First-principles data

compound, space group, system, theory, result
NiAu2Ge, "P21, no. 4", nonmagnetic calculation, r2SCAN meta-GGA, theoretical density 13.80 g/cm^3; cohesive energy (E_coh) 3.92 eV per atom; DOS(EF) 0.292 per eV per atom
MgAs2O5, "P-1, no. 2", -, r2SCAN meta-GGA, calculated lowest direct bandgap 4.68 eV